First-principles data

compound & symmetry & functional & energy of formation [eV per atom] \\
\hline
TaTi$_{3}$V$_{6}$Cu$_{2}$ & R3m & PET-OMAD-S (machine-learned potential) & 0.01 \\
Hf$_{4}$PdCu & P4/mmm & PET-MAD-S 1.6 (machine-learned potential) & -0.33 \\
PdTa2S4Se2 & C2/m & r2SCAN+D3(BJ) & -0.96 \\
ScZr$_{2}$Zn$_{6}$ & P6/mmm & PET-MAD-S 1.6 (machine-learned potential) & -0.39 \\